Calculated properties

formula & system & theory & remark & quadrupole coupling C_Q of ¹⁷O [MHz] & field-gradient asymmetry η \\
\hline
non-crystalline InGaZnO$_{4}$ & O atom (bonded to 1 Ga and 3 Zn; 3.55 Å from the defect) at an O vacancy (charge +2; the missing O was bonded to 1 In, 1 Ga and 2 Zn; nearest metals Ga at 2.0 Å, Zn at 2.1 Å, Zn at 2.2 Å, In at 2.4 Å and Ga at 3.5 Å) & r2SCAN & such values missed their lab check; a learned potential made the glass & -2.54 & 0.62 \\